{"formula": "fluorite-type strontium dichloride", "case": "(110) face", "xc": "r²SCAN", "surface energy [J/m²]": 0.30}